beta-SiC, Li replacing C, charge +1, 2 unpaired electrons, Li relaxed off the site, like an interstitial beside a vacancy by r2SCAN → Li–Si distance (7th nearest Si among the neighbors of Li and of its original site) 3.39 Å